Simulation summary

formula; space group; method; remark; result
AgO2Y; R-3m; GGA-PBEsol; -; direction-averaged hole mass m_h (harmonic mean) 1.159 m₀
SeV; P6_3/mmc; r²SCAN; not the ground state; net spin moment 1.4 μ_B/atom